Calculated properties

Calculations on HfCl3 [C2/m] with PET-OMAD-S (machine-learned potential) (remark: doubtful: it includes the strain energy of another functional's geometry) yield a relative energy E_rel (reference: P-31m structure) of -3.31 meV atom⁻¹.